DFT results

- cubic N3WY (space group Ia-3, No. 206): a learned potential, on a structure that the potential relaxed and DFT didn't volume by a learned potential, on a structure that it relaxed and DFT didn't 13.19 Å³ per atom, formation energy by a learned potential, on a structure that it relaxed and DFT didn't -0.980 eV per atom, energy above rivals by a learned potential, on a structure that it relaxed and DFT didn't 40 meV per atom
- monoclinic C11Sc4Ti8 (space group P2/m, No. 10): a learned potential, on a structure that the potential relaxed and DFT didn't volume by a learned potential, on a structure that it relaxed and DFT didn't 11.28 Å³ per atom, formation energy by a learned potential, on a structure that it relaxed and DFT didn't -0.759 eV per atom, energy above rivals by a learned potential, on a structure that it relaxed and DFT didn't 69 meV per atom
- Ca7Cu8ZnO16 (space group P4mm): a learned potential, on a structure that the potential relaxed and DFT didn't volume by a learned potential, on a structure that it relaxed and DFT didn't 11.47 Å³ per atom, formation energy by a learned potential, on a structure that it relaxed and DFT didn't -1.875 eV per atom, energy above rivals by a learned potential, on a structure that it relaxed and DFT didn't 66 meV per atom
- hexagonal FeGeMn (space group P-62m, No. 189): a learned potential, on a structure that the potential relaxed and DFT didn't volume by a learned potential, on a structure that it relaxed and DFT didn't 13.10 Å³ per atom, formation energy by a learned potential, on a structure that it relaxed and DFT didn't -0.161 eV per atom, energy above rivals by a learned potential, on a structure that it relaxed and DFT didn't -16 meV per atom